Formula	Space group	System	Method	Remark	Result
monoclinic Sn₆ZrF₁₆	C2/c	-	r²SCAN+rVV10	-	density 4.78 g/cm³; energy above competing phases 16 meV/atom; cohesive energy 4.57 eV/atom
orthorhombic Cu₂SrSi₂P₂	Immm	-	r2SCAN meta-GGA	-	density 4.17 g/cm³; energy above competing phases 149 meV/atom; cohesive energy 4.05 eV/atom; states at Fermi level 0.20 per eV per atom
trigonal TiLi₂Cl₆	P-31m	-	r2SCAN meta-GGA	-	volume 20.4 Å³ per atom
Li5OBr3	Immm	-	DFT (PBEsol)	without LO-TO splitting	highest zone-center phonon 519 cm⁻¹
CuTaCl6	R-3	-	r2SCAN meta-GGA	-	volume 22.7 Å³ per atom
rhombohedral PdIrLi₂	R-3m	-	r2SCAN meta-GGA	-	magnetic moment 0.00 μB per atom
tetragonal HgSr₂	I4/mmm	-	r2SCAN meta-GGA	-	density 5.32 g/cm³; cohesive energy 1.73 eV/atom
ZrFeP	Pnma	-	r2SCAN meta-GGA	-	density 6.77 g/cm³; energy above competing phases 22 meV/atom; cohesive energy 5.60 eV/atom; states at Fermi level 0.41 per eV per atom
cubic OsCaBaH₆	F-43m	-	DFT (PBE)	-	density 5.38 g/cm³; energy above competing phases 47 meV/atom; cohesive energy 3.39 eV/atom
tetragonal ZrScN₂	P4/mmm	-	DFT (PBEsol)	-	volume 11.4 Å³ per atom
NbAu2	P6/mmm	-	phonons alone in PBEsol, at 300 K	-	mean free path of electrons at 300 K 11.6 nm
tetragonal CrBaS₂	P4/nmm	-	r2SCAN meta-GGA	-	formation energy -1.66 eV per atom
matlockite-type PbBrF	-	-	r2SCAN meta-GGA	-	electronic permittivity by r2SCAN 4.92
NiScO3	R3	-	r²SCAN+U	-	density 4.92 g/cm³; energy above competing phases 75 meV/atom
rhombohedral InPb₃S₃Br	R3m	-	r²SCAN+rVV10	-	calculated least direct gap 0.66 eV
hexagonal AlTc₃	P6₃/mmc	-	linear response in PBEsol	-	electron-phonon coupling λ 1.20
trigonal CdPb₂F₆	P-3m1	-	r2SCAN meta-GGA	-	static dielectric constant 19.6
NaZr3N4	Pm-3m	-	PBEsol, Reuss's bound at 300 K	-	Reuss bulk modulus at 300 K by PBEsol 223.1 GPa
monoclinic ZrHfS₆	Pm	carriers: electrons	a calculation of masses (PBEsol's bands fitted to HSE06's, without spin-orbit coupling)	or more	electron mass in HSE06, in the heaviest direction 50 mₑ
ScTiN2	P63/mmc	-	r2SCAN meta-GGA	-	largest atomic moment 0.32 μB; magnetisation 0.00 T; size of the spin polarisation at Fermi level 0.0 %; lead of parallel spins over the best other order -5 meV per magnetic atom
monoclinic Be₂MgCl₆	C2/m	-	r²SCAN+rVV10	-	magnetic moment 0.00 μB per atom
hexagonal ReO₃	P6₃22	-	phonons alone in PBEsol, at 300 K	-	mean free path of electrons at 300 K 16.7 nm
hexagonal HfBr₃	P6₃/mcm	-	r²SCAN, for the best-conducting or the mean polarisation	-	photon energy at which transitions between bands give an ε2 of 1 for the best-conducting or the mean polarisation 0.54 eV; energy of the lowest plasmon for the best-conducting or the mean polarisation 2.17 eV
hexagonal RaNa₃	P6₃/mmc	-	r2SCAN meta-GGA	-	magnetic moment 0.00 μB per atom